DFT results

Ag6GaSn in #187 was studied in r2SCAN meta-GGA, where its D(E) averaged from about 0.4 eV below to about 0.4 eV above EF equals 0.293 states/eV per atom.
Within r2SCAN meta-GGA, the (001) surface of Ti in Fm-3m (18.3 Å film) is found to have a computed band gap Eg of 0.00 eV. In the lab, bulk Ti (hexagonal) shows a band gap of 0 eV (a metal, no gap).
GeSiO4 (001) in #4 (7.0 Å slab) was studied in HSE06@PBE, where its E_vac − E_VBM equals 9.42 eV.
Within DFT (PBEsol), the (0001) surface of Ce2O3 in P-3m1 (17.8 Å film) is found to have an E_surf of 0.81 J/m2.